Ge2S2SeTe in Pm, No. 6, +1% biaxial strain parallel to (100); r2SCAN+D3(BJ); density of states within about 0.2 eV of the Fermi energy: 0.246 states/eV per atom; strain energy per atom: 2.105 meV atom⁻¹; average in-plane stress (tensile positive): 1.474 GPa